DFT results

We ran LAK on MoTaV2Ge2 (P4mm) and found that its heat of formation is -0.3 eV/atom. When Pb8S3SeTe4 (R-3m) is calculated with rev-vdW-DF2, the heat of formation is -0.6 eV/atom. When ZnAg2GeTe4 (I-42m) is calculated with SCAN (remark: doubtful: it includes the strain energy of another functional's geometry), the heat of formation is -0.1 eV/atom. We ran HSE06 on In4TeN3 (Pm-3m) (remark: doubtful: it includes the strain energy of another functional's geometry) and found that its heat of formation is 1.0 eV/atom. When PbCdSn2Se4 (Pmmm) is calculated with PBEsol, the heat of formation is -0.5 eV/atom. We ran r2SCAN on NiSrGeN (P4/nmm) and found that its heat of formation is -0.7 eV/atom. When Cu2TeI5Br (P1) is calculated with r²SCAN+rVV10, the heat of formation is -0.4 eV/atom. We ran r²SCAN+D4 on In2AlBP4 (Amm2) (remark: doubtful: it includes the strain energy of another functional's geometry) and found that its heat of formation is -0.2 eV/atom. We ran OFR2 on Ba3SrAg4Te6 (Cm) and found that its heat of formation is -1.1 eV/atom. We ran r2SCAN on CuNi4Hf (F-43m) and found that its heat of formation is -0.3 eV/atom. We ran LDA on Sn2Cs2O3 (R-3m) and found that its heat of formation is -1.6 eV/atom. We ran PET-OMAD-S (machine-learned potential) on Cu3Mo (P4/mmm) and found that its heat of formation is 0.1 eV/atom. When AlNbZr (P63/mmc) is calculated with RPA@r²SCAN, the heat of formation is -0.3 eV/atom. We ran r²SCAN+rVV10 on Hf3NiIr2Cu3Al3 (Imm2) and found that its heat of formation is -0.6 eV/atom. We ran LDA on CB4Cl6O (R3m) (remark: doubtful: it includes the strain energy of another functional's geometry) and found that its heat of formation is -0.8 eV/atom. When AlHgSBr (P3m1) is calculated with rVV10, the heat of formation is -0.9 eV/atom. When Al3P2As (P3m1) is calculated with r²SCAN+rVV10 (remark: doubtful: it includes the strain energy of another functional's geometry), the heat of formation is -0.7 eV/atom. When BeGeSb2 (I-42d) is calculated with LDA, the heat of formation is 0.1 eV/atom. When AlInAsSb (P-4m2) is calculated with PET-MAD-S 1.6 (machine-learned potential), the heat of formation is -0.3 eV/atom. We ran r2SCAN on CaBaS2 (P63/mmc) and found that its heat of formation is -2.4 eV/atom. When Sn2Ni2CuAg3 (Amm2) is calculated with MS-PBEl (remark: doubtful: it includes the strain energy of another functional's geometry), the heat of formation is 0.0 eV/atom. We ran PBEsol on Sn2Zn2As3Sb (C2) and found that its heat of formation is -0.1 eV/atom. When Al3Ga4NAs6 (R3m) is calculated with r²SCAN+D3(BJ) (remark: doubtful: it includes the strain energy of another functional's geometry), the heat of formation is -0.4 eV/atom. When RbLiSnCl6 (P312) is calculated with BLYP (remark: doubtful: it includes the strain energy of another functional's geometry), the heat of formation is -1.4 eV/atom. When Zn2AgAu2Ba (P-3m1) is calculated with mBEEF (remark: doubtful: it includes the strain energy of another functional's geometry), the heat of formation is -0.5 eV/atom. When Hg3CdTe3Se (Cm) is calculated with PBEsol, the heat of formation is -0.2 eV/atom. We ran r²SCAN+rVV10 on Sn2Cu2Ni (P-6m2) and found that its heat of formation is -0.1 eV/atom. When yttrium sulfofluoride (P4/nmm) is calculated with r2SCAN, the heat of formation is -3.0 eV/atom. When ZnNiPdCa2 (Imm2) is calculated with PBEsol, the heat of formation is -0.4 eV/atom. When LaCoAl5 (P4/mmm) is calculated with AM05, the heat of formation is -0.4 eV/atom. When H2AlCl5 (P1) is calculated with rVV10, the heat of formation is -1.1 eV/atom. We ran rVV10 on NiCu2Pt6Co3 (C2/m) (remark: doubtful: it includes the strain energy of another functional's geometry) and found that its heat of formation is 0.0 eV/atom.